Li3CaSi8 in P-3m1 by DFT-r2SCAN => spectral width of the hyperbolic region 0.04 eV, CIE 1976 a,b chroma 9, lightness in CIE L*a*b* colour space 64, a* value -6, b* (yellowness/blueness) -7, smallest principal plasma frequency ħω_p 3.61 eV
TiNbC2 in R-3m by DFT-r2SCAN => bulk elastic modulus 287 GPa